DFT results

## H interstitial in amorphous Ga-Sn-O (Ga:Sn = 1:1), hydroxyl on Ga and Sn (O–metal distances 1.95 and 2.19 Å in that order), charge +1, closest O to H outside the hydroxyl at 2.28 Å
r2SCAN results
remark: a learned potential made the glass; this method's wavenumbers just missed their lab check
O-H stretching mode frequency (harmonic): 3740 cm^-1
R_O-H: 0.967 Å
QTAIM charge of H: 0.61 e

## H interstitial in amorphous In-Ti-O (In:Ti = 5:1), q = +1, H attached to an O that binds In at 2.13 Å, 2.19 Å and 2.25 Å, with the second-nearest O 1.63 Å from H
r2SCAN results
remark: a learned potential made the glass; this method's wavenumbers just missed their lab check
O-H stretching mode frequency (harmonic): 3086 cm^-1
R_O-H: 0.996 Å
QTAIM charge of H: 0.64 e

## hydrogen interstitial (H_i) in a-In-Sn-Zn-O with In:Sn:Zn = 4:1:1, hydrogen forming a hydroxyl on oxygen bound to In, Sn and In at 2.17, 2.33 and 2.33 Å, closest other O 1.78 Å from H, charge state -1
r2SCAN results
remark: a learned potential made the glass; this method's wavenumbers just missed their lab check
O-H stretching mode frequency (harmonic): 3450 cm^-1
R_O-H: 0.977 Å
QTAIM charge of H: 0.59 e

## interstitial H in amorphous In-Hf-Zn oxide (In:Hf:Zn = 3:1:2), charge -1, as a hydroxyl whose O is bonded to Zn at 1.96 Å, In at 2.23 Å, In at 2.25 Å, with the next O 1.79 Å from H
r2SCAN results
remark: a learned potential made the glass; this method's wavenumbers just missed their lab check
O-H stretching mode frequency (harmonic): 3418 cm^-1
R_O-H: 0.981 Å
QTAIM charge of H: 0.58 e

## H interstitial in amorphous Sn-Zn-O (Sn:Zn = 1:1), charge +1, H bonded to an O whose neighbours are Zn at 1.96 Å, Zn at 2.07 Å, Sn at 2.26 Å, next O at 2.08 Å from the H
r2SCAN results
remark: a learned potential made the glass; this method's wavenumbers just missed their lab check
O-H stretching mode frequency (harmonic): 3588 cm^-1
R_O-H: 0.975 Å
QTAIM charge of H: 0.61 e

## hydrogen interstitial (H_i) in a-In-Ga-Mg-O with In:Ga:Mg = 1:1:1, hydroxyl on Mg and In (O–metal distances 2.00 and 2.20 Å in that order), charge -1, closest O to H outside the hydroxyl at 1.84 Å
r2SCAN results
remark: a learned potential made the glass; this method's wavenumbers just missed their lab check
O-H stretching mode frequency (harmonic): 3443 cm^-1
R_O-H: 0.978 Å
QTAIM charge of H: 0.60 e

## interstitial H in amorphous In-W oxide (In:W = 5:1), charge +1, as a hydroxyl whose O is bonded to In at 2.19 Å, In at 2.24 Å, In at 2.35 Å, with the next O 1.86 Å from H
r2SCAN results
remark: a learned potential made the glass; this method's wavenumbers just missed their lab check
O-H stretching mode frequency (harmonic): 3505 cm^-1
R_O-H: 0.976 Å
QTAIM charge of H: 0.61 e

## interstitial H in amorphous In2O3 (in cells of 150 atoms), q = +1, H attached to an O that binds In at 2.18 Å, 2.23 Å and 2.27 Å, with the second-nearest O 1.59 Å from H
r2SCAN results
remark: a learned potential made the glass; this method's wavenumbers just missed their lab check
O-H stretching mode frequency (harmonic): 2866 cm^-1
R_O-H: 1.008 Å
QTAIM charge of H: 0.62 e

## interstitial H atom in amorphous InGaSnZnO of composition In:Ga:Sn:Zn = 2:1:1:2, Q = -1, μ3-hydroxo, r(M–O) = 2.25, 2.26, 2.27 Å for M = In, Ga, Zn, shortest r(H···O′) = 2.3 Å
r2SCAN results
remark: a learned potential made the glass; this method's wavenumbers just missed their lab check
O-H stretching mode frequency (harmonic): 3608 cm^-1
R_O-H: 0.972 Å
QTAIM charge of H: 0.57 e

## hydrogen interstitial (H_i) in a-In-Al-Zn-O with In:Al:Zn = 3:1:2, q = +1, H attached to an O that binds In at 2.22 Å, 2.23 Å and 2.59 Å, with the second-nearest O 2.19 Å from H
r2SCAN results
remark: a learned potential made the glass; this method's wavenumbers just missed their lab check
O-H stretching mode frequency (harmonic): 3692 cm^-1
R_O-H: 0.969 Å
QTAIM charge of H: 0.57 e

## H interstitial in amorphous In-Sn-O (In:Sn = 5:1), q = +1, O–H group with O–Sn = 2.08 Å, O–In = 2.18, 2.64 Å, H···O = 1.64 Å to the next O
r2SCAN results
remark: a learned potential made the glass; this method's wavenumbers just missed their lab check
O-H stretching mode frequency (harmonic): 3003 cm^-1
R_O-H: 0.999 Å
QTAIM charge of H: 0.60 e

## a-SnO2:H_i, charge +1, H bonded to an O whose Sn neighbours lie at 2.08 and 2.16 Å, next O at 2.02 Å from the H
r2SCAN results
remark: a learned potential made the glass; this method's wavenumbers just missed their lab check
O-H stretching mode frequency (harmonic): 3560 cm^-1
R_O-H: 0.975 Å
QTAIM charge of H: 0.62 e